First-principles data

antiparallel bilayer of CdI2-type ZnCl2 on HfS2 in AbC CbA stacking, site letters run upward, cations lowercase and anions uppercase, layers constrained to equal in-plane lattice constants
functional: HSE06-D3(BJ) on r²SCAN+rVV10 geometries
remark: not checked against measurements; sensitive to the layer spacing, which this method didn't relax
stacking energy with respect to AbC AcB: 76.03 meV per unit cell

monolayer HfSSe on monolayer HfSe2, S-Hf-Se from the bottom, in AbC CbA stacking, site letters run upward, cations lowercase and anions uppercase, layers constrained to equal in-plane lattice constants
functional: rev-vdW-DF2
remark: not checked against measurements; sensitive to the choice of valence shells
stacking energy with respect to AbC AcB: 62.00 meV per unit cell
d_int (distance between the layers' facing atomic planes): 3.559 Å

an antiparallel bilayer of CdBr2 in AbC CbA stacking, sites lettered from the bottom, anions in capitals
functional: HSE06-D3(BJ) on r²SCAN+rVV10 geometries
remark: not checked against measurements; sensitive to the layer spacing, which this method didn't relax
stacking energy with respect to AbC AcB: 80.81 meV per unit cell

antiparallel bilayer CdI2 with eclipsed interfacial anions (AbC CbA stacking), stacking listed bottom to top, anions in uppercase
functional: HSE06-D3(BJ) on r²SCAN+rVV10 geometries
remark: not checked against measurements; sensitive to the layer spacing, which this method didn't relax
stacking energy with respect to AbC AcB: 110.03 meV per unit cell

bilayer of BiTeCl (Cl-Bi-Te from the bottom) on BiTeCl (Te-Bi-Cl from the bottom) midway between AbC AcB and AbC BaC stacking, stacking listed bottom to top, anions in uppercase
functional: optB86b-vdW
remark: not checked against measurements; sensitive to the choice of valence shells
stacking energy with respect to AbC AcB: 25.04 meV per unit cell
d_int (distance between the layers' facing atomic planes): 2.873 Å

antiparallel bilayer of CdI2-type PbBr2 in AbC CbA stacking, stacking listed bottom to top, anions in uppercase
functional: HSE06-D3(BJ) on r²SCAN+rVV10 geometries
remark: not checked against measurements; sensitive to the layer spacing, which this method didn't relax
stacking energy with respect to AbC AcB: 109.62 meV per unit cell

ZrSSe over ZrSe2 (Se, Zr and S planes from the bottom up) at the AbC AcB/AbC BaC midpoint stacking, site letters run upward, cations lowercase and anions uppercase, layers constrained to equal in-plane lattice constants
functional: optB86b-vdW
remark: not checked against measurements; sensitive to the choice of valence shells
stacking energy with respect to AbC AcB: 14.56 meV per unit cell
d_int (distance between the layers' facing atomic planes): 3.160 Å

antiparallel bilayer of CdCl2 on HfSe2 with its upper layer shifted 7/12 of the cell's long diagonal from AbC CbA stacking, heterostructure strained to a common lattice, labels start at the bottom plane, capital letters mark anions, AbC AcB stacking sits at 1/3
functional: r²SCAN+rVV10
remark: not checked against measurements
stacking energy with respect to AbC AcB: 13.60 meV per unit cell
d_int (distance between the layers' facing atomic planes): 3.203 Å
electrostatic potential step Δφ across the slab (vacuum above minus below): 43.3 mV

an antiparallel bilayer of MgCl2 on SnS2 in AbC BaC stacking, sites lettered from the bottom, anions in capitals, strained to a common lattice
functional: r²SCAN+rVV10
remark: not checked against measurements
stacking energy with respect to AbC AcB: 0.20 meV per unit cell
d_int (distance between the layers' facing atomic planes): 3.146 Å
electrostatic potential step Δφ across the slab (vacuum above minus below): 93.9 mV
rigid-layer shear (C) mode frequency: 18.6 cm-1
interlayer breathing frequency ωLB in the rigid-layer model: 37.1 cm-1
sheet density of electrons donated by the lower layer to the upper layer: -2.46 ×10¹² cm⁻²

monolayer SnSSe on monolayer SnS2, Se-Sn-S from the bottom, in AbC CbA stacking, site letters run upward, cations lowercase and anions uppercase, layers constrained to equal in-plane lattice constants
functional: HSE06-D3(BJ) on r²SCAN+rVV10 geometries
remark: not checked against measurements; sensitive to the layer spacing, which this method didn't relax
stacking energy with respect to AbC AcB: 119.57 meV per unit cell

a bilayer of PtSSe (Se-Pt-S from the bottom) on PtSe2 in AbC CbA stacking, sites lettered from the bottom, anions in capitals, strained to a common lattice
functional: rev-vdW-DF2
remark: not checked against measurements; sensitive to the choice of valence shells
stacking energy with respect to AbC AcB: 113.90 meV per unit cell
d_int (distance between the layers' facing atomic planes): 3.769 Å

bilayer with PtSe2 below and ZrSSe above, AbC BaC stacking, ZrSSe layered S-Zr-Se from the bottom, site letters run upward, cations lowercase and anions uppercase, layers constrained to equal in-plane lattice constants
functional: HSE06-D3(BJ) on r²SCAN+rVV10 geometries
remark: not checked against measurements; sensitive to the layer spacing, which this method didn't relax
stacking energy with respect to AbC AcB: -15.59 meV per unit cell

antiparallel bilayer of CdI2-type ZnBr2 on PtSe2 with AbC BaC stacking, site letters run upward, cations lowercase and anions uppercase, layers constrained to equal in-plane lattice constants
functional: HSE06-D3(BJ) on r²SCAN+rVV10 geometries
remark: not checked against measurements; sensitive to the layer spacing, which this method didn't relax
stacking energy with respect to AbC AcB: -1.91 meV per unit cell

ZrSSe/HfSe2 heterobilayer (ZrSSe on top, S-Zr-Se from the bottom) with the top layer slid 1/6 of the long cell diagonal from AbC CbA stacking, heterostructure strained to a common lattice, labels start at the bottom plane, capital letters mark anions, AbC AcB stacking sits at 1/3
functional: r²SCAN+rVV10
remark: not checked against measurements
stacking energy with respect to AbC AcB: 37.89 meV per unit cell
d_int (distance between the layers' facing atomic planes): 3.423 Å
electrostatic potential step Δφ across the slab (vacuum above minus below): -93.8 mV